Simulation summary

Within r2SCAN+rVV10 shifted to the HSE06 gap, Y3ScO4Br4 in Amm2 is found to have a refractive index at 589 nm (along a) of 2.07, a refractive index at 589 nm (along b) of 2.07 and a refractive index at 589 nm (along c) of 1.96.